- Ca4Ir8As7 [P21/m]: DFT-r2SCAN mean Ca Bader volume 13.2 Å^3, mean Ir Bader volume 21.7 Å^3, mean As Bader volume 18.2 Å^3